Simulation summary

formula & case & functional & remark & segregation energy at the most favorable segregation site, referenced to the lowest-energy bulk Mo site (negative means segregation is favorable) [eV] \\
\hline
W-doped Σ11(113)[1-10] symmetric tilt grain boundary in bcc Mo & GB solute coverage = 1.01 atoms nm⁻² & r²SCAN & this method missed its lab check; the solute's site lies off the boundary plane & 0.01 \\